{"formula": "fcc Ni", "xc": "GGA-PBEsol", "Debye temperature from elastic constants [K]": 512.3, "experiment": "Debye temperature 450 K (calorimetric, low-temperature limit)"}
{"formula": "C7Si", "sg": "P3m1", "xc": "GGA-PBE", "Debye temperature from elastic constants [K]": 1704}
{"formula": "HfGeO4", "sg": "I41md", "xc": "r2SCAN meta-GGA", "Debye temperature from elastic constants [K]": 551.5}
{"formula": "AlYN2", "sg": "P-4m2", "xc": "GGA-PBEsol", "Debye temperature from elastic constants [K]": 415.8}